Crystal & Space group & System & Method & Remark & Result \\
\hline
tetragonal Ta$_5$Nb$_4$Ru intermetallic & P4/mmm & (110) surface, thickness t = 9.1 Å & GGA-PBEsol & - & calculated E$_g$ 0.0 eV \\
Ca2N2S & C2/c & - & LDA & - & calculated E$_g$ 0.0 eV \\
orthorhombic Ga$_6$InAs$_3$Sb$_4$ & Imm2 & neutral point defect Va$_{Ga}$ (site 4 of 6), supercell size: 28 atoms, reference: pure elements & MS-PBEl & doubtful: it includes the strain energy of another functional's geometry & ΔE$_f$ 3.2 eV \\
Si5C7 & Pm & - & HSE & - & calculated width of the largest electronic gap close to E$_F$ 1.440 eV; calculated highest occupied to lowest unoccupied eigenvalue gap 1.440 eV \\